Within r2SCAN+rVV10 shifted to the HSE06 gap, HgNaKTe2 [I-4m2, no. 119] is found to have a long-wavelength refractive index of 2.83, an optical permittivity ε_opt of 7.99, a RI at 589 nm of 3.44, a birefringence Δn at long wavelengths of 0.413, an optical birefringence at 589 nm of 0.290 and an energy at which direct absorption first reaches 1 per micrometre of 0.93 eV.
Within r²SCAN, Pd7Co [I4/mmm, no. 139] is found to have an optical reflectivity R at 450 nm of 67 %, an optical reflectivity R at 550 nm of 70 %, an optical reflectivity R at 633 nm of 72 % and an optical reflectivity R at 650 nm of 73 %.
Within r2SCAN+rVV10, Ce2CaBr6 [C2/m, no. 12] is found to have an effective mass of electrons of 27.00 m0.
Within r²SCAN, Ni6Zn5In [Immm] is found to have a nearest-neighbour Ni–Zn distance of 2.45 Å and a nearest-neighbour Ni–In distance of 2.59 Å.